{"formula": "Hf3OP", "sg": "Cmcm", "xc": "HISS", "atomic volume [A^3/atom]": 15.3}
{"formula": "Cd2MgY2Zn2", "sg": "P-1", "case": "ordering with P-1 symmetry, 43% of pairs unlike", "xc": "PBEsol", "atomic volume [A^3/atom]": 21.5}
{"formula": "Al3InP3Sb", "sg": "Pmm2", "xc": "PET-MAD-S 1.6 (machine-learned potential)", "atomic volume [A^3/atom]": 23.8}
{"formula": "GaNbO8Pb4", "sg": "Cmmm", "case": "2 GPa", "xc": "MACE-MPA-0+D3(BJ) (machine-learned potential)", "atomic volume [A^3/atom]": 14.4}